Computed values

crystal; symmetry; method; result
AgCu2Sn4; No. 166; r2SCAN; "density ρ 7.883 g/cm³; average distance from each atom to its closest neighbor 2.712 Å; lattice parameter a 4.367 Å; lattice parameter c 27.16 Å; ⟨d⟩ from the Ag site to its 8 NNs 2.857 Å"
Be2CuScTe4; C2; HSE06; computed band gap Eg 2.37 eV